Computed values

Boltzmann equation in r2SCAN+rVV10, with Al's mass set to 69.7 gives Al2SbAs (I-42d) (temperature: 300, mass of: Al, mass: 69.7) a κ_l,avg (300 K, BTE, r2SCAN, mass of one element modified) of 25.33 W/mK, a lattice thermal conductivity along the most conductive direction at 300 K (BTE, r2SCAN, atomic mass of one element changed) of 26.06 W/mK, a minimum over directions of the lattice thermal conductivity κ_l at 300 K from r2SCAN Boltzmann transport with mass substitution on one element of 23.85 W/mK, a ratio of maximum to minimum directional lattice thermal conductivity at 300 K from the Boltzmann transport equation with r2SCAN and an altered atomic mass for one element of 1.09, a κ_lat (avg., isotopically pure, 300 K, r2SCAN-BTE, mass of one element modified) of 25.45 W/mK and a mean phonon Γ/ω at 300 K (r2SCAN BTE, atomic mass of one species altered) of 0.45 %.
Boltzmann equation in r2SCAN, with Na's mass set to 108 gives Na2PtO2 (Immm, orthorhombic) (temperature: 300, mass of: Na, mass: 108.0) a κ_l,avg (300 K, BTE, r2SCAN, mass of one element modified) of 10.68 W/mK, a lattice thermal conductivity along the most conductive direction at 300 K (BTE, r2SCAN, atomic mass of one element changed) of 21.27 W/mK, a minimum over directions of the lattice thermal conductivity κ_l at 300 K from r2SCAN Boltzmann transport with mass substitution on one element of 4.75 W/mK, a ratio of maximum to minimum directional lattice thermal conductivity at 300 K from the Boltzmann transport equation with r2SCAN and an altered atomic mass for one element of 4.48, a κ_lat (avg., isotopically pure, 300 K, r2SCAN-BTE, mass of one element modified) of 10.74 W/mK and a mean phonon Γ/ω at 300 K (r2SCAN BTE, atomic mass of one species altered) of 1.74 %.
Boltzmann equation in r2SCAN, with Li's mass set to 24.3 gives KLiTe (P4/nmm) (temperature: 300, mass of: Li, mass: 24.3) a κ_l,avg (300 K, BTE, r2SCAN, mass of one element modified) of 1.68 W/mK, a lattice thermal conductivity along the most conductive direction at 300 K (BTE, r2SCAN, atomic mass of one element changed) of 1.95 W/mK, a minimum over directions of the lattice thermal conductivity κ_l at 300 K from r2SCAN Boltzmann transport with mass substitution on one element of 1.13 W/mK, a ratio of maximum to minimum directional lattice thermal conductivity at 300 K from the Boltzmann transport equation with r2SCAN and an altered atomic mass for one element of 1.73, a κ_lat (avg., isotopically pure, 300 K, r2SCAN-BTE, mass of one element modified) of 1.70 W/mK and a mean phonon Γ/ω at 300 K (r2SCAN BTE, atomic mass of one species altered) of 2.48 %.
Boltzmann equation in r2SCAN, with As's mass set to 31 predicts that BeSnAsP (Cc, monoclinic) (temperature: 300, mass of: As, mass: 31.0) has a κ_l,avg (300 K, BTE, r2SCAN, mass of one element modified) of 27.99 W/mK, a lattice thermal conductivity along the most conductive direction at 300 K (BTE, r2SCAN, atomic mass of one element changed) of 29.06 W/mK, a minimum over directions of the lattice thermal conductivity κ_l at 300 K from r2SCAN Boltzmann transport with mass substitution on one element of 27.36 W/mK, a ratio of maximum to minimum directional lattice thermal conductivity at 300 K from the Boltzmann transport equation with r2SCAN and an altered atomic mass for one element of 1.06, a κ_lat (avg., isotopically pure, 300 K, r2SCAN-BTE, mass of one element modified) of 31.96 W/mK and a mean phonon Γ/ω at 300 K (r2SCAN BTE, atomic mass of one species altered) of 0.31 %.
Boltzmann equation in r2SCAN, with Mg's mass set to 6 gives MgB4 (Pnma) (temperature: 300, mass of: Mg, mass: 6.0) a κ_l,avg (300 K, BTE, r2SCAN, mass of one element modified) of 29.33 W/mK, a lattice thermal conductivity along the most conductive direction at 300 K (BTE, r2SCAN, atomic mass of one element changed) of 37.00 W/mK, a minimum over directions of the lattice thermal conductivity κ_l at 300 K from r2SCAN Boltzmann transport with mass substitution on one element of 24.77 W/mK, a ratio of maximum to minimum directional lattice thermal conductivity at 300 K from the Boltzmann transport equation with r2SCAN and an altered atomic mass for one element of 1.49, a κ_lat (avg., isotopically pure, 300 K, r2SCAN-BTE, mass of one element modified) of 30.79 W/mK and a mean phonon Γ/ω at 300 K (r2SCAN BTE, atomic mass of one species altered) of 0.98 %.
Boltzmann equation in r2SCAN+rVV10, with Ac's mass set to 88.9 predicts that Ac3InS6 (Cmc2_1, orthorhombic) (temperature: 300, mass of: Ac, mass: 88.9) has a κ_l,avg (300 K, BTE, r2SCAN, mass of one element modified) of 3.40 W/mK, a lattice thermal conductivity along the most conductive direction at 300 K (BTE, r2SCAN, atomic mass of one element changed) of 3.97 W/mK, a minimum over directions of the lattice thermal conductivity κ_l at 300 K from r2SCAN Boltzmann transport with mass substitution on one element of 2.98 W/mK, a ratio of maximum to minimum directional lattice thermal conductivity at 300 K from the Boltzmann transport equation with r2SCAN and an altered atomic mass for one element of 1.34, a κ_lat (avg., isotopically pure, 300 K, r2SCAN-BTE, mass of one element modified) of 3.40 W/mK and a mean phonon Γ/ω at 300 K (r2SCAN BTE, atomic mass of one species altered) of 1.30 %.
Boltzmann equation in r2SCAN, with Mg's mass set to 112.4 predicts that MgMnTe2 (P-4m2, tetragonal) (temperature: 300, mass of: Mg, mass: 112.4) (remark: without scattering by spins) has a κ_l,avg (300 K, BTE, r2SCAN, mass of one element modified) of 7.83 W/mK, a lattice thermal conductivity along the most conductive direction at 300 K (BTE, r2SCAN, atomic mass of one element changed) of 8.05 W/mK, a minimum over directions of the lattice thermal conductivity κ_l at 300 K from r2SCAN Boltzmann transport with mass substitution on one element of 7.71 W/mK, a ratio of maximum to minimum directional lattice thermal conductivity at 300 K from the Boltzmann transport equation with r2SCAN and an altered atomic mass for one element of 1.04, a κ_lat (avg., isotopically pure, 300 K, r2SCAN-BTE, mass of one element modified) of 8.03 W/mK and an a-axis lattice thermal conductivity κ_lat at 300 K with mass substitution on one element (r2SCAN, phonon BTE) of 7.71 W/mK.
Boltzmann equation in r2SCAN, with Al's mass set to 45 predicts that GdAlO3 perovskite (temperature: 300, grain: 20, mass of: Al, mass: 45.0) (remark: without scattering by spins) has a κ_l,avg (300 K, BTE, r2SCAN, mass of one element modified) of 9.14 W/mK, a lattice thermal conductivity along the most conductive direction at 300 K (BTE, r2SCAN, atomic mass of one element changed) of 10.19 W/mK, a minimum over directions of the lattice thermal conductivity κ_l at 300 K from r2SCAN Boltzmann transport with mass substitution on one element of 7.76 W/mK, a ratio of maximum to minimum directional lattice thermal conductivity at 300 K from the Boltzmann transport equation with r2SCAN and an altered atomic mass for one element of 1.31, a κ_lat (avg., isotopically pure, 300 K, r2SCAN-BTE, mass of one element modified) of 9.21 W/mK and an a-axis lattice thermal conductivity κ_lat at 300 K with mass substitution on one element (r2SCAN, phonon BTE) of 7.76 W/mK.
Boltzmann equation in r2SCAN+rVV10, with Hg's mass set to 112.4 gives MgHgZn2Se4 (I-42m, tetragonal) (temperature: 300, mass of: Hg, mass: 112.4) a κ_l,avg (300 K, BTE, r2SCAN, mass of one element modified) of 2.97 W/mK, a lattice thermal conductivity along the most conductive direction at 300 K (BTE, r2SCAN, atomic mass of one element changed) of 3.22 W/mK, a minimum over directions of the lattice thermal conductivity κ_l at 300 K from r2SCAN Boltzmann transport with mass substitution on one element of 2.47 W/mK, a ratio of maximum to minimum directional lattice thermal conductivity at 300 K from the Boltzmann transport equation with r2SCAN and an altered atomic mass for one element of 1.30, a κ_lat (avg., isotopically pure, 300 K, r2SCAN-BTE, mass of one element modified) of 3.03 W/mK and a mean phonon Γ/ω at 300 K (r2SCAN BTE, atomic mass of one species altered) of 2.06 %.
Boltzmann equation in r2SCAN, with Na's mass set to 107.9 gives Na2ZnSiO4 (Pc, monoclinic) (temperature: 300, mass of: Na, mass: 107.9) a κ_l,avg (300 K, BTE, r2SCAN, mass of one element modified) of 3.52 W/mK, a lattice thermal conductivity along the most conductive direction at 300 K (BTE, r2SCAN, atomic mass of one element changed) of 4.48 W/mK, a minimum over directions of the lattice thermal conductivity κ_l at 300 K from r2SCAN Boltzmann transport with mass substitution on one element of 2.75 W/mK, a ratio of maximum to minimum directional lattice thermal conductivity at 300 K from the Boltzmann transport equation with r2SCAN and an altered atomic mass for one element of 1.63, a κ_lat (avg., isotopically pure, 300 K, r2SCAN-BTE, mass of one element modified) of 3.53 W/mK and a mean phonon Γ/ω at 300 K (r2SCAN BTE, atomic mass of one species altered) of 3.23 %.
Boltzmann equation in r2SCAN+rVV10, with Hg's mass set to 112.4 gives Mg2HgSeS2 (Cmc2_1, orthorhombic) (temperature: 300, mass of: Hg, mass: 112.4) a κ_l,avg (300 K, BTE, r2SCAN, mass of one element modified) of 2.17 W/mK, a lattice thermal conductivity along the most conductive direction at 300 K (BTE, r2SCAN, atomic mass of one element changed) of 2.77 W/mK, a minimum over directions of the lattice thermal conductivity κ_l at 300 K from r2SCAN Boltzmann transport with mass substitution on one element of 1.65 W/mK, a ratio of maximum to minimum directional lattice thermal conductivity at 300 K from the Boltzmann transport equation with r2SCAN and an altered atomic mass for one element of 1.68, a κ_lat (avg., isotopically pure, 300 K, r2SCAN-BTE, mass of one element modified) of 2.20 W/mK and a mean phonon Γ/ω at 300 K (r2SCAN BTE, atomic mass of one species altered) of 2.67 %.
Boltzmann equation in r2SCAN+rVV10, with Ge's mass set to 145 predicts that Ge3Te4 (C2/m) (temperature: 300, mass of: Ge, mass: 145.0) (remark: without scattering by electrons; metallic, and in good metals electrons carry most of the heat; the lattice part leaves out scattering by electrons, so may be too high) has a κ_l,avg (300 K, BTE, r2SCAN, mass of one element modified) of 1.15 W/mK, a lattice thermal conductivity along the most conductive direction at 300 K (BTE, r2SCAN, atomic mass of one element changed) of 1.80 W/mK, a minimum over directions of the lattice thermal conductivity κ_l at 300 K from r2SCAN Boltzmann transport with mass substitution on one element of 0.50 W/mK, a ratio of maximum to minimum directional lattice thermal conductivity at 300 K from the Boltzmann transport equation with r2SCAN and an altered atomic mass for one element of 3.61, a κ_lat (avg., isotopically pure, 300 K, r2SCAN-BTE, mass of one element modified) of 1.16 W/mK and an a-axis lattice thermal conductivity κ_lat at 300 K with mass substitution on one element (r2SCAN, phonon BTE) of 0.65 W/mK.